## the reaction CH3NCH* → CH3N* + CH* on Al/Co-terminated CoAl(110)
r2SCAN+rVV10//rev-vdW-DF2 results
remark: the same calculation in rev-vdW-DF2 missed its lab check; the slab's lower magnetic state isn't used
intrinsic activation energy of the surface step, from the adsorbed reactant: 1.11 eV

## decomposition of chemisorbed or physisorbed C₂H₅ to surface-bound CH₃CH and H on Al/Ir-terminated IrAl(110)
rev-vdW-DF2 results
remark: this method missed its lab check
intrinsic activation energy of the surface step, from the adsorbed reactant: 0.46 eV

## dissociation step *Co(CH₂CHCH₂)(CO) → *Co(CO) + *CH₂CHCH₂ on the (100) facet of CoSi terminated by both Co and Si
optB88-vdW//rev-vdW-DF2 results
remark: the same calculation in rev-vdW-DF2 missed its lab check; the saddle has no imaginary mode on a rigid slab
intrinsic activation energy of the surface step, from the adsorbed reactant: 0.90 eV

## decomposition of surface-bound CH₃NH to surface-bound CH₃N and hydrogen adatom on Cu(111)
rev-vdW-DF2 results
remark: this method missed its lab check
intrinsic activation energy of the surface step, from the adsorbed reactant: 1.30 eV

## reaction Mo((CH3)3CN)(NH3)* → Mo((CH3)3CN)* + NH3* on Mo/N-terminated β-Mo2N(001)
optB88-vdW//rev-vdW-DF2 results
remark: the same calculation in rev-vdW-DF2 missed its lab check
intrinsic activation energy of the surface step, from the adsorbed reactant: 0.73 eV

## the reaction Sc(Me-amd)* → Sc* + Me-amd* on Al/Sc-terminated Al3Sc(111), Me-amd: N,N'-dimethylacetamidinate
rev-vdW-DF2 results
remark: this method missed its lab check
intrinsic activation energy of the surface step, from the adsorbed reactant: 1.77 eV

## CH₃F_ads → CH₃_ads + F_ads on silicon-terminated TaSi₂(10-12)
rev-vdW-DF2 results
remark: this method missed its lab check
intrinsic activation energy of the surface step, from the adsorbed reactant: 0.74 eV
transition-state energy referenced to the vapour-phase reactant: 0.53 eV

## the reaction NiCp(NO)* → Ni(Cp)* + NO* on Si-terminated NiSi2(111)
RPBE//rev-vdW-DF2 results
intrinsic activation energy of the surface step, from the adsorbed reactant: 0.41 eV
transition-state energy referenced to the vapour-phase reactant: 0.22 eV